Formula  Symmetry  System  Theory  Static dielectric constant used in AMSET  Effective polar-optical-phonon (POP) energy [meV]
chalcopyrite AgGaTe2  -  temperature: 600, bands: hse06, carriers: holes, doping: 19  phonons at Γ and the response to a field (r2SCAN)  12.3  22
AuInSiTe4  P222, #16  -  phonons at Γ and the response to a field (r2SCAN)  14.2  12
LiGa6Si (lithium gallium silicide)  Imma, #74  -  phonons at Γ and the response to a field (r2SCAN+rVV10)  21.1  11
AgScSe2 (silver scandium selenide)  P3m1, #156  temperature: 900, bands: hse06, carriers: electrons, doping: 19  phonons at Γ and the response to a field (r2SCAN)  18.1  30